According to PBEsol + Boltzmann transport with electron-phonon scattering, MoPt (Pmma) (axes b < a < c) (remark: the same calculation in r2SCAN missed its lab check on Hall coefficients for a constant mean free path; so anisotropic that a polycrystal's value can lie far from the mean) has a 295 K ordinary Hall coeff. (low field, B along a, − for electrons, + for holes) of 4.87 ×10⁻¹⁰ m³/C, a weak-field ordinary Hall coefficient at 295 K with the magnetic field along the b axis of 6.13 ×10⁻¹⁰ m³/C, an initial slope dρ_H/dB of the ordinary Hall resistivity at 295 K for B ∥ c (negative if electron-like) of 2.22 ×10⁻¹⁰ m³/C, a directionally averaged low-field Hall coefficient R<sub>0</sub> at T = 295 K of 4.41 ×10⁻¹⁰ m³/C and a Hall mobility μ<sub>H</sub> limited by electron-phonon scattering (T = 295 K, from orientationally averaged quantities) of 21 cm²/Vs.
At the transition-state theory on ωB97M-V//r2SCAN+rVV10 level, SnCl4 adsorbed on a-SiO<sub>2</sub> slab with 4.1 surface OH per nm² (surface cell area 1.45 nm²) (remark: not checked against measurements; one patch of a glass that a learned potential made; the slab has a lower form) shows an Arrhenius activation energy for molecular desorption (250 °C) of 0.63 eV, a 150 °C rate constant for desorption as the intact molecule, as log10(k/s⁻¹) of 8.7, a 250 °C rate constant for desorption as the intact molecule, as log10(k/s⁻¹) of 10.1, a 350 °C rate constant for desorption as the intact molecule, as log10(k/s⁻¹) of 11.1 and a 450 °C rate constant for desorption as the intact molecule, as log10(k/s⁻¹) of 11.8.
At the rev-vdW-DF2//r2SCAN+rVV10 level, acetylacetone (enol) adsorbed on fluorinated α-Al2O3(0001), with 15.3 bridging F per nm² (non-dissociative adsorption, θ = 0.73 nm⁻²) (remark: not checked against measurements) shows an adsorption energy (negative if bound) of -0.39 eV.
At the HISS level, interstitial C near the interface of SiO<sub>2</sub> with the polar 4H-SiC faces, (0001) and (000-1) (2.4 Å into the 4H-SiC from interface 2, the C face, (000-1), of 4H-SiC against SiO2, bonded to 2 C at charge +2, bonded to 2 C + 2 Si at charge -2) (remark: one site in one model; the same calculation in HSE06 missed its lab check) shows an effective correlation energy U_eff at charge state +1 of 0.32 eV, an effective correlation energy U_eff at charge state 0 of 1.54 eV and an effective correlation energy U_eff at charge state -1 of 0.51 eV.
According to PBE0-D3(BJ)/SMD//B3LYP-D4, acidic Ga–O hydrolysis (cluster: Ga(OH)F(H<sub>2</sub>O)-OGa(OH)<sub>2</sub>(H<sub>2</sub>O), model for: Ga<sub>2</sub>O<sub>3</sub>, etchant: aq. H<sub>3</sub>O⁺) (with 3 extra water molecules treated explicitly, 1 mol L⁻¹ etchant, via hydrolysis) (remark: this method missed its lab check; the metal has fewer neighbors than in many solids, so may react far more easily than its film; the metal may hold too few waters; ωB97M-V's barriers on metals are below measured ones; forms with a further bridge, which can be much lower, were left out) has a largest free energy barrier at 25 °C measured from the reactants or any preceding minimum of 34.5 kJ/mol and a log10 of the reaction rate per bond in 1/s from the Eyring equation at 25 °C with 1 M etchant of 6.7.
At the r2SCAN meta-GGA level, one absorbed water molecule (undissociated or split into a hydroxyl pair) in an amorphous oxide with cation ratio In:Ga:Zn = 1:3:6 (remark: a learned potential made the glass; not checked against measurements, and a related check on crystals missed) shows a standard deviation over sites beside voids of the energy as two hydroxyls less that as the whole molecule of 0.36 eV.
At the LAK on r2SCAN geometries level, an In atom (bonded to 6 O; 3.48 Å from the defect) at an O vacancy holding two H (charge 0; as two H on metals; the missing O was bonded to 1 In and 2 Zn; nearest metals Zn at 2.2 Å, In at 2.2 Å, Zn at 2.4 Å, In at 2.9 Å and Zn at 3.2 Å) in amorphous In-Ga-Zn oxide (In:Ga:Zn = 2:1:3) (remark: such values missed their lab check, which had only other elements; a learned potential made the glass) shows a ¹¹⁵In quadrupole coupling C_Q (eQV_zz/h) of -87 MHz.
At the harmonic transition-state theory on optB88-vdW//rev-vdW-DF2 level, Al(C<sub>2</sub>H<sub>5</sub>)<sub>3</sub>Cl* + Ti(CH<sub>3</sub>)Cl<sub>2</sub>* -> Al(C<sub>2</sub>H<sub>5</sub>)<sub>2</sub>Cl* + Ti(C<sub>2</sub>H<sub>5</sub>)(CH<sub>3</sub>)Cl<sub>2</sub>* on γ-TiAl(110) with Al termination (remark: the same calculation in rev-vdW-DF2 missed its lab check on barriers) shows a log10(k<sub>f</sub>/s⁻¹) at 200 °C, per site at unit coverages of 7.4, a log10(k<sub>f</sub>/s⁻¹) at 300 °C, per site at unit coverages of 8.1, a log10(k<sub>f</sub>/s⁻¹) at 400 °C, per site at unit coverages of 8.6 and a common logarithm of the rate constant of the back reaction in s⁻¹ per site, at 300 °C and unit coverages of 4.2.
At the r2SCAN+rVV10 level, the reaction SiH2Cl2(g) → SiHCl2* + H* (dissociative adsorption; SiHCl2 goes to the P atom and H to the Ge atom) at the two atoms of one dimer (bare Ge and bare P) on clean Ge(001) 2×1 (2.56 nm² supercell) shows a ZPE(TS) − ZPE(adsorbed state) of -0.03 eV, a ZPE(TS) − ZPE(separated reactants) of -0.02 eV, a zero-point energy correction to the adsorption energy before reaction of 0.01 eV and a change in zero-point energy from the separated reactants to the product of 0.01 eV.
At the transition-state theory on r2SCAN+rVV10 level, the reaction OH* + pyrrole → NC4H4* + H2O on a-HfO<sub>2</sub> slab with 6.7 surface OH per nm² (1.19 nm² periodic slab, gas held at 10 Pa) (remark: this method missed its lab check on sticking probabilities; an approximate top, which may be no true saddle; one patch of a glass that a learned potential made) shows an Arrhenius activation energy at 250 °C, relative to the adsorbed state of 0.49 eV, a log10 of the attempt frequency for reaction from the adsorbed state in s⁻¹ at 250 °C of 11.6, a log10 of the surface reaction rate constant relative to the adsorbed state, k in s⁻¹, T = 250 °C of 6.8, a log10 of the back-reaction rate constant in s⁻¹ at 250 °C of 10.8 and a log10 of the reactive sticking probability at 250 °C of -6.4.
According to HSE06 on r2SCAN geometries, a Ga atom (with a share of the trapped electrons; neighbours O at 1.90, 1.91 and 1.92 Å; nearest metal Ga at 2.41 Å; 1.71 Å from the defect) at an O vacancy holding one H (charge -1; as H on metal; the missing O was bonded to 3 Ga; nearest metals Ga at 1.7 Å, Ga at 1.9 Å, Ga at 2.3 Å, Ga at 3.4 Å and Ga at 3.6 Å) in Ga<sub>2</sub>O<sub>3</sub> (amorphous) (remark: such values missed their lab check; a learned potential made the glass; metals trap two of the electrons, and in HSE06 such forms are almost never as stable as charge +1; the sign means little, as η is near 1) has a C_Q(⁷¹Ga) of 16.7 MHz and an electric-field-gradient (EFG) asymmetry η of 0.93.
According to r2SCAN+rVV10, a free-standing Hf<sub>0.5</sub>Zr<sub>0.5</sub>O<sub>2</sub> slab (parent phase: monoclinic P21/c, orientation: (110), cation layers: 12) (layered order with Hf and Zr each on every other plane, no surface passivation) (remark: this method missed its lab check) has a bulk-referenced out-of-plane strain between cation planes 7 and 8 (labeled from the higher-vacuum-level side) of -1.1 %, a bulk-referenced out-of-plane strain between cation planes 8 and 9 (labeled from the higher-vacuum-level side) of 1.6 %, a bulk-referenced out-of-plane strain between cation planes 9 and 10 (labeled from the higher-vacuum-level side) of -4.3 %, a bulk-referenced out-of-plane strain between cation planes 10 and 11 (labeled from the higher-vacuum-level side) of 6.9 % and a bulk-referenced out-of-plane strain between cation planes 11 and 12 (labeled from the higher-vacuum-level side) of -15.9 %.
According to r2SCAN meta-GGA, interstitial As diffusion in tetragonal ZrSiO<sub>4</sub> (zirconium silicate) (I4<sub>1</sub>/amd, #141) (path: the lowest for long-range travel along one line, charge -1) (remark: not checked against measurements) has a migration barrier E<sub>m</sub> of 0.61 eV.
According to r2SCAN+rVV10, the reaction BH3 → BH2* + H* (dissociative adsorption) on bare Ru(0001) surface (1.01 nm² supercell) (remark: not checked against measurements) has a reactant adsorption energy (negative if bound) of -3.29 eV and an E(product) − E(separated reactants) of -3.22 eV.
According to r2SCAN+rVV10, the reaction Hf(NMe2)4 → C8H23HfN4* + H* (by C-H scission; Hf(NMe2)4 = tetrakis(dimethylamido)hafnium) at a full inhibitor layer of diethyl sulfide (bound by Et2S → C2H5S* + C2H5*; 2.7 per nm²), less one molecule per cell, on bare W(110) surface (surface cell area 1.48 nm²) (remark: not checked against measurements; an unconfirmed saddle; the inhibitors move aside, over an unknown barrier) has a TS energy relative to separated reactants of -0.41 eV, an activation barrier from the adsorbed state of 0.57 eV and a change in transition-state energy on inhibition, inhibited minus uninhibited, most favourable site on each surface of 3.21 eV.
At the ωB97M-V//r2SCAN+rVV10 level, the etch reaction LaF3(s) + DME(g) → LaF3(DME)(g) (DME = 1,2-dimethoxyethane) of bulk LaF3 (P-3c1) (remark: only r2SCAN+rVV10 has a lab check's verdict) shows an energy of the overall reaction per atom removed of 3.16 eV.
According to r2SCAN meta-GGA, Te on As's site at the Ga core of the 30° Shockley partial in cubic GaAs (gallium arsenide) (F-43m, #216) (Burgers vector 1/6⟨112⟩, line along ⟨110⟩, glide plane (111), core structure: glide set, with its core atoms paired along the line, one defect per 16.0 Å of line) (remark: this method missed its lab check in Si; includes the potential of a charged line, which depends on the cell) has a segregation energy to the dislocation for charge state +1, sign chosen so that positive means attraction of 0.43 eV.
According to DD-RSH-CAM, Ru at an interstitial site (Ru<sub>i</sub>) in cubic yttrium oxide (remark: a lower state may be missing; less sure for a partly filled d or f shell; the host's gap may be too wide; this method missed its lab check) has a charge-state transition level (3+/2+) referenced to the VBM of 2.61 eV, a charge-state transition level (3+/2+) under the CBM of 4.47 eV, a charge-state transition level (2+/+) referenced to the VBM of 4.67 eV, a charge-state transition level (2+/+) under the CBM of 2.41 eV, a charge-state transition level (+/0) referenced to the VBM of 5.18 eV and a charge-state transition level (+/0) under the CBM of 1.90 eV.
At the HSE06+rVV10 on r2SCAN+rVV10 geometries level, one Co atom on substrate-free monolayer 1H-WS<sub>2</sub> with one vacant W site (remark: the same calculation in r2SCAN+rVV10 missed its lab check) shows a −ΔE<sub>ads</sub> at the most stable site, relative to the free atom of 7.22 eV and a ΔE at the most stable site, relative to an adatom on the defect-free sheet of -6.09 eV.
According to HSE06 on r2SCAN geometries, an In atom (bonded to 4 O; 3.40 Å from the defect) at an O vacancy holding one H (charge +1; as H on metal; the missing O was bonded to 4 Zn; nearest metals Zn at 1.9 Å, Zn at 2.1 Å, Zn at 2.4 Å, Zn at 2.8 Å and Zn at 2.9 Å) in amorphous In-Ga-Zn oxide (In:Ga:Zn = 1:1:4) (remark: such values missed their lab check, which had only other elements; a learned potential made the glass) has a ¹¹⁵In quadrupole coupling C_Q (eQV_zz/h) of -150 MHz.
According to ωB97M-V//ωB97X-D3(BJ), the gas-phase dissociative electron attachment e⁻ + HfOCl → HfCl + O⁻ (remark: not checked against measurements) has a thermodynamic threshold (T = 0 K) of 5.83 eV.
According to transition-state theory on ωB97M-V//PBE0-D3(BJ), the gas-phase reaction SiMe3(tBu) → SiHMe3 + Me2C=CH2 (remark: not checked against measurements) has a log10 k<sub>uni</sub> (s⁻¹) in the high-pressure limit at 200 °C of -28.4, a log10 k<sub>uni</sub> (s⁻¹) in the high-pressure limit at 300 °C of -21.1 and a log10 k<sub>uni</sub> (s⁻¹) in the high-pressure limit at 400 °C of -16.0.
At the DD-PBE0 level, low-density amorphous InGaZnO<sub>4</sub> (mass density 5.53 g/cm³) containing an H_i defect (sample #6 (168 atoms), Fermi level at the CBM, relative to ½H<sub>2</sub>) (remark: a learned potential made the glass; not checked against measurements) shows an E<sub>form</sub> (q = +1, most stable site) of -0.37 eV and a formation energy at the most stable site in charge state -1 (hydride only at charge -1) of 0.10 eV.
At the rev-vdW-DF2 on r2SCAN+rVV10 geometries level, one Ir atom on substrate-free monolayer 1H-WSe<sub>2</sub> with one vacant W site (remark: not checked against measurements; leaving the opening costs more) shows a trans-sheet penetration energy barrier measured from the deepest adsorption or binding site of 4.40 eV.